At the rVV10 level, P substituting for Se (site 3 of 4) in In8Te3Se4S in P3m1 (1 in 12) shows a substitutional energy of 1.42 eV.
According to WC, a copper-on-arsenic substitution (8-fold site) in As2Nb in C2/m (1 out of 24) (remark: doubtful: it includes the strain energy of another functional's geometry) has a substitutional energy of 2.55 eV.
According to DFT-LDA, In substituting for Hg (2-fold site) in Hg2OCl in P-1 (1 in 16) (remark: doubtful: it includes the strain energy of another functional's geometry) has a substitutional energy of -0.76 eV.
At the DFT (PBEsol) level, Se substituting for Zn (site 3 of 3) in α-Zn3P2 in P42/nmc (1 in 24) shows a substitutional energy of 1.17 eV.
At the DFT-LDA level, a bismuth-on-tin substitution (next to 3 S and 3 Se) in S2Se4Sn2Zr in P3m1 (1 out of 8) (remark: doubtful: it includes the strain energy of another functional's geometry) shows a substitutional energy of 1.06 eV.
According to DFT (PBEsol), S substituting for Te (site 2 of 2) in La4GeTe3 in Cmmm (1 in 12) has a substitutional energy of -1.09 eV.
According to HSE06 hybrid DFT, a lutetium-on-gadolinium substitution in GdLa3O in Cmmm (1 out of 6) (remark: doubtful: it includes the strain energy of another functional's geometry) has a substitutional energy of -0.13 eV.
According to DFT-LDA, a germanium-on-carbon substitution (next to 6 Hf) in C5Hf2Nb2W in R3m (1 out of 20) (remark: doubtful: it includes the strain energy of another functional's geometry) has a substitutional energy of 4.07 eV.
According to LAK, Sb substituting for Mg in Mg2C3 in C2/m (1 in 24) (remark: doubtful: it includes the strain energy of another functional's geometry) has a substitutional energy of 5.10 eV.
According to HSE06 hybrid DFT, an indium-on-magnesium substitution in half-Heusler MgNiSb (1 out of 8) has a substitutional energy of 0.48 eV.
According to r2SCAN+D3(BJ), a selenium-on-sulfur substitution in Nb3S in C2 (1 out of 8) has a substitutional energy of 1.09 eV.
At the PET-MAD-S 1.6 (machine-learned potential) level, a magnesium-on-indium substitution (site 5 of 5) in Al2As4In5N3 in R3m (1 out of 15) shows a substitutional energy of -0.56 eV.